With DFT-r2SCAN, we obtain for O at the Mo(110)/TaN(0001) coincidence interface with N-terminated WC-type TaN (one solute atom per 1.05 nm², matched at 15:14 surface cells, rotated by 0.4°, TaN strained by 1.4% and -0.7%) (remark: not checked against measurements; an idealized interface, with no sites tried inside the TaN; the fracture surfaces are metastable; the host has moments that may be an artifact) a free-surface segregation energy from an interstitial site in bulk Mo (negative if bound), solute on the TaN fracture surface of -3.39 eV.

Calculations on a free-standing 3.02 nm thick (0001) film of MoP in P-6m2 (19 atomic layers, both faces P-terminated, 300 K, current along [1-100]) with PBEsol on rescaled r2SCAN geometries (remark: not checked against measurements) yield a ballistic conductance per unit width of 21.9 G₀/nm, a ballistic conductance normalised to cross-sectional area of 0.566 ×10¹⁵ S/m², a ballistic conductance per unit area normalised by its bulk value of 0.913 and a conductivity relative to bulk at the same constant relaxation time of 0.679.

With r2SCAN-D4//ωB97X-D3(BJ), we obtain for gaseous CuBr (name: copper monobromide) (remark: not checked against measurements; includes a large, rough spin-orbit shift) a first adiabatic ionization energy of 9.39 eV.

Calculations on a Ga atom (bonded to 3 As at 2.57 to 2.81 Å; 2.7 Å from the defect's centre; 2.4 Å into the In0.5Ga0.5As from the interface) at O on As's site with added H (charge 0; 4.4 Å into the In0.5Ga0.5As from the interface) in a stack of Al₂O₃/As-terminated In₀.₅Ga₀.₅As(001) with HSE06 ΔSCF (remark: atoms' shifts narrowly missed their lab check; one small model of the interface; the alloy is an ordered stand-in) yield a ΔBE (Ga 2p, same atom, with defect minus without) of -0.84 eV.

Calculations on bond cleavage in NH₃* to yield NH₂* and H* on Ir(111) with an acetylacetonate adlayer of 3.1 ligands nm⁻² (1.61 nm² cell, acac: acetylacetonate) with r2SCAN+rVV10//rev-vdW-DF2 (remark: the same calculation in rev-vdW-DF2 missed its lab check on clean surfaces' barriers; the layer has a lower arrangement that the search missed; the layer rearranges into a lower form than its reference; the search may have missed a lower arrangement of the layer; the clean surface's cell may differ in width) yield a TS energy shift, covered minus clean surface, gas-referenced of 0.37 eV.

With PBEsol at r2SCAN's lattice, we obtain for a B_Hf center in baddeleyite-type hafnia (charge -1, C1 symmetry, local vibrational mode: the 2nd highest of 3) (remark: its lab check passed, but had no case like this) a harmonic vibrational wavenumber of 1131 cm^-1.

With DFT-PBEsol, we obtain for Mo-doped m-Hf₀.₅Zr₀.₅O₂ (space group P21/c), 12.5% Mo and 6.25% charge-compensating vacancies on the cation sites (stress-free, one quasi-random Zr14Hf12Mo4O64 cell) (remark: not checked against measurements) a total energy difference with respect to the polar Pca2_1 polymorph of -78.7 meV per formula unit.

Calculations on gaseous ClNO2 (name: nitryl chloride) with ωB97X-D3(BJ) yield a net Hirshfeld charge on the N atom of 0.25 e, a Hirshfeld atomic charge of each O of -0.13 e and a net Hirshfeld charge on the Cl atom of 0.01 e.

Calculations on an O atom (bonded to 1 In, 2 Ga and 1 Zn; 3.16 Å from the defect) at an O vacancy holding one H (charge +1; as H on metal; the missing O was bonded to 2 In and 1 Ga; nearest metals In at 2.0 Å, In at 2.4 Å, Ga at 2.4 Å, Ga at 3.2 Å and Zn at 3.5 Å) in amorphous In-Ga-Zn-O (In:Ga:Zn = 3:1:2) with DFT-r2SCAN (remark: such values missed their lab check; a learned potential made the glass) yield a NQCC C_Q for ¹⁷O of -2.67 MHz and an EFG asymmetry parameter η of 0.54.

With DD-r2SCAN, we obtain for a V_Zr center in HZO in No. 7 (net spin 1 μB at charge -3 and 0 μB at charge -4, in a metastable form at charge -4) (remark: one charge is never the lowest (negative U); such values missed their lab check) a structural relaxation energy of the q = -3 state from the atomic positions of the q = -4 state of 1.55 eV, a S_HR in charge state -3, from the geometry of charge state -4 of 43, an energy of the effective phonon mode at charge -3, 1D configuration coordinate for the -3/-4 transition of 32 meV, a structural relaxation energy of the q = -4 state from the atomic positions of the q = -3 state of 1.73 eV, a S_HR in charge state -4, from the geometry of charge state -3 of 45 and an energy of the effective phonon mode at charge -4, 1D configuration coordinate for the -3/-4 transition of 34 meV.

Calculations on an O atom (bonded to 3 Ga; 1.81 Å from the defect) at interstitial H (charge +1; as a hydroxyl; nearest metals Ga at 2.4 Å, Zn at 2.5 Å, Ga at 2.7 Å, Ga at 2.8 Å and Zn at 2.8 Å) in amorphous GaZnO_x (Ga/Zn = 2/1) with DFT-r2SCAN (remark: such values missed their lab check; a learned potential made the glass) yield a NQCC C_Q for ¹⁷O of 3.95 MHz and an EFG asymmetry parameter η of 0.66.

Calculations on zinc(II) oxide in No. 186 (wurtzite structure, in shear on (10-11) along [-12-10], other stresses relaxed) with DFT-r2SCAN yield a ΔV/V_0 at shear strain γ = 31.5% of -7.4 %.

With DFT-PBEsol, we obtain for the (V_Ti + In_Ti) complex in rocksalt titanium mononitride in No. 225 (in the lowest form on its migration path) (remark: a rival form or path lies close; not checked against measurements) an Ω_rel of 3.8 Å3.

Calculations on a Ga atom (bonded to 3 C, and to O of the surface) of intact adsorbed GaMe3 on InGaZnO₄ (amorphous, 6.9 surface OH per nm²) (coverage 0.86 per nm²) with HSE06 ΔSCF on r2SCAN+rVV10 geometries (remark: its lab check passed, but had no case like this; one small patch, and a learned potential made the glass; the surface is metastable, as it has a lower form; at best metastable, as a reacted form is lower) yield a ΔBE(Ga 2p3/2) vs. the substrate peak of -0.74 eV.

Calculations on a Mn dopant on a C site in 4H-silicon carbide (4H polytype, quasi-cubic (k) C site, charge +2, 3 unpaired electrons, Mn relaxed off the site, like an interstitial beside a vacancy, no free-carrier scattering, 1e20 defects/cm³, 300 K, relaxation-time approximation) with PBEsol (partly with r2SCAN force constants) + T-matrix and Boltzmann transport (remark: the same calculation in r2SCAN missed its lab check on dopants that give free carriers; the defect's scattering is probably a little low; leaves out scattering by the defect's spin or reorientation; from a small supercell, whose images affect the defect strongly) yield a phonon frequency at 50% cumulative lattice thermal conductivity of 2.1 THz and a phonon mean-free-path threshold below which 50% of heat conduction occurs of 1200 nm.

With RPBE on r2SCAN geometries, we obtain for a Si_Ta center in Ta₄N₅ in No. 87 (remark: not checked against measurements) a solution energy of Si relative to bulk Si and bulk Ta of 2.63 eV.

With r2SCAN + Landauer transport, we obtain for Mo_Cu substitution at the (101)[010] STGB in θ-CuAl₂ (4.34 solute atoms per nm²) (remark: this method missed its lab check on pure metals' clean boundaries; a lower structure of the clean boundary exists; the solute changed the boundary's structure; may not be converged) a segregation-induced change in GB specific resistance of 2.02 fΩ m², a specific resistance of 2.68 fΩ m², a mean electron reflectivity of 72.4 % and a conductance per area from the Landauer formula of 0.2697 ×10¹⁵ S/m².

Calculations on HF-induced B–O bond rupture in aqueous solution for the borosilicate glass model B(OH)₂-OSi(OH)₃ (3 further explicit waters, etchant at 1 mol/L, associative path) with PBE0-D3(BJ)/SMD//B3LYP-D4 (remark: this method missed its lab check; in ωB97M-V/SMD it lies below a neighboring minimum, so is no barrier from that side) yield a Gibbs free energy of the second transition state (H transfer) relative to the separated reactants at 25 °C of 26.4 kJ/mol.

Calculations on the abstraction NbBr₅(g) + CH₃(g) → NbBr₄(g) + CH₃Br(g) with transition-state theory with Eckart tunneling on PBE0-D3(BJ)//ωB97X-D3(BJ) (remark: not checked against measurements) yield a log10 of the high-pressure-limit rate constant (cm³ molecule⁻¹ s⁻¹) at 100 °C of -12.6, a log10 of the high-pressure-limit rate constant (cm³ molecule⁻¹ s⁻¹) at 200 °C of -12.5, a log10 of the high-pressure-limit rate constant (cm³ molecule⁻¹ s⁻¹) at 300 °C of -12.5 and a log10 of the high-pressure-limit rate constant (cm³ molecule⁻¹ s⁻¹) at 400 °C of -12.4.

Calculations on AlMe3 adsorbed on GaN(0001), with OH on three in four of the top Ga atoms and H2O on the rest (coverage 0.95 per nm², reacted: split into AlCH3 (on O) and C2H6 (unbound), 2 Al-C bonds opened and 1 C-C bond formed) with HSE06-D3//r2SCAN+rVV10 (remark: not checked against measurements; electrons probably enter the slab's conduction band, so it's sensitive to the cell and method; the slab has an unscreened polarization field; counts from the monomer, though the vapour can be largely dimers; the surface is metastable, as it has a lower form; other products may be lower) yield a reactive chemisorption energy, gas-phase reference (negative = exothermic) of -1.17 eV.

With ωB97X-D3(BJ), we obtain for gaseous Zn(NEt2)⁻ (singlet, anion of: (diethylamido)zinc) a net Hirshfeld charge on the Zn atom of -0.36 e and a q_Hirshfeld(NEt2) of -0.64 e.

Calculations on an O atom (bonded to 3 Ga at 1.87 to 2.00 Å) in amorphous GaZnO_x (Ga/Zn = 5/1) (defect-free, quenched sample 2) with DFT-r2SCAN (remark: such values missed their lab check; a learned potential made the glass) yield a NQCC C_Q for ¹⁷O of 5.51 MHz and an EFG asymmetry parameter η of 0.65.

With r2SCAN+rVV10, we obtain for (ethylcyclopentadienyl)(pyrrolyl)ruthenium adsorbed on a full inhibitor layer of acetylacetone (enol) (bound by Hacac + NH2* → C5H7O2* + NH3; 3.4 per nm²) on a-Si₃N₄ with 4.3 NH₂/nm² and 4.3 NH/nm² (1.16 nm² cell) (remark: not checked against measurements; one patch of a glass that a learned potential made; the slab has a lower form) an E_ads of the molecule (negative = bound) of -0.73 eV.

Calculations on the aqueous cleavage of the B-O bond of B(OH)2-OPO(OH)2 (a cluster model of borophosphosilicate glass) by OH⁻ (3 further explicit waters, etchant at 1 mol/L, associative path) with ωB97M-V/SMD//B3LYP-D4 (remark: this method missed its lab check) yield a reactant-complex free energy at 25 °C, referenced to the free reactants of -85.2 kJ/mol, a Gibbs free energy change at 25 °C from the separated reactants to transition state 1 (B-O bond-forming step) of -62.4 kJ/mol, a Gibbs free energy of the first intermediate (adduct) relative to the separated reactants at 25 °C of -69.9 kJ/mol, a ΔG(separated reactants → adduct Int2) at 25 °C of -76.2 kJ/mol, a Gibbs free energy of TS3 (B-O bond cleavage) relative to the separated reactants at 25 °C of -61.4 kJ/mol and a free energy of the product complex with respect to the isolated reactants at 25 °C of -98.1 kJ/mol.